Simulation summary

crystal & symmetry & functional & lattice constant a [Å] & lattice constant b [Å] & lattice constant c [Å] \\
\hline
monoclinic Ca$_3$Ag$_2$Al$_9$ & C2/m, monoclinic & r²SCAN & 13.55 & 9.864 & 4.431 \\